Q: What does RPBE//rev-vdW-DF2 give for the dissociation of adsorbed acac into adsorbed CH3C(O)CHC(CH2)O and H on Ru(0001) (acac: acetylacetonate) (remark: not checked against measurements)?
A: The reaction energy with each species adsorbed separately is -0.41 eV.

Task: estimate the optB88-vdW//rev-vdW-DF2 result for HCHO(ads) → CH2(ads) + O(ads) on the Mo(110) surface (remark: not checked against measurements).
Answer: reaction energy with each species adsorbed separately -1.54 eV